DFT results

[PBEsol on HSE06 geometries] 3C-silicon carbide, pair made of a vacant Si site and interstitial H, 3C polytype, charge 0, spin 3/2, about C3v symmetry, nucleus: C with 3 Si at 1.85 Å, with the most spin, mean of 3 alike (remark: a state with opposed spins is lower; not HSE06's ground state): isotropic HFCC for ¹³C = 26.3 MHz, dipolar part of the ¹³C hyperfine interaction, (A∥ − A_iso)/2 = 18.8 MHz, local spin population from Voronoi analysis = 0.651 electrons
[PBEsol on HSE06 geometries] C (space group Fd-3m), N on C's site next to interstitial H, charge +1, spin 1/2, about C3v symmetry, nucleus: C with 4 C at 1.48 to 1.55 Å, 1.48 Å from the atom with the most spin, mean of 3 alike: isotropic HFCC for ¹³C = -13.3 MHz, dipolar part of the ¹³C hyperfine interaction, (A∥ − A_iso)/2 = 2.55 MHz, local spin population from Voronoi analysis = 0.012 electrons